Simulation summary

Formula & System & Method & Remark & in-plane IR intensity per cell (x + y) [km/mol] \\
\hline
amorphous SiO$_2$ with a surface OH density of 4.1 nm⁻² & band of the bend of OH bonded to Si (mixed with the Si-O stretch of OH bonded to Si; 3 modes per cell) at the reacting site after the step O-H* + O-HfCl3* → (O)2HfCl2* + HCl (earlier: HfCl4 binds at O-H and loses Cl as HCl), cell area 1.5 nm² & DFT (PBEsol) & not checked against measurements; one small patch, and a learned potential made the glass; the product may have lower forms; less sure, as it couples to atoms that were held; rough, from few k-points & 1300 \\